First-principles data

Task: estimate the r2SCAN+rVV10 result for a free-standing (101) film of 5 cation layers cut from tetragonal (P42/nmc) ZrO2 (indexed on a 3.6 × 3.6 × 5.2 Å cell, with 3 HCl taken up on each face per 45 Å² cell) (remark: not checked against measurements).
Answer: mean bond length of Cl bound to 1 cation (at the surface) 2.50 Å, mean Bader charge of Cl bound to 1 cation (at the surface) -0.66 e, mean bond length of Cl bound to 2 cations (at the surface) 2.67 Å, mean Bader charge of Cl bound to 2 cations (at the surface) -0.69 e, mean bond length of O bound to 3 cations (at the surface) 2.11 Å and mean Bader charge of O bound to 3 cations (at the surface) -1.30 e

Task: estimate the r2SCAN+rVV10 result for a free-standing (001) slab of tetragonal (P42/nmc) HfO$_2$ with 6 cation layers (Miller indices referred to a 3.6 × 3.6 × 5.2 Å cell, 2 HCl adsorbed per 25 Å² surface cell on each side) (remark: not checked against measurements).
Answer: mean bond length of Cl bound to 1 cation (at the surface) 2.47 Å, mean Bader charge of Cl bound to 1 cation (at the surface) -0.66 e, mean bond length of O bound to 4 cations (at the surface) 2.20 Å, mean Bader charge of O bound to 4 cations (at the surface) -1.33 e, mean bond length of OH bound to 2 cations (at the surface) 2.07 Å and mean Bader charge of OH bound to 2 cations (at the surface) -0.64 e